First-principles data

beta-Si3N4 (space group P63/m), C on Si's site next to O on N's site, charge +1, Cs symmetry by RPBE at r²SCAN's lattice -> mean distance from C to 3 N neighbours (for the defect's C) 1.396 Å, mean distance from O to 2 Si neighbours (for the defect's O) 1.653 Å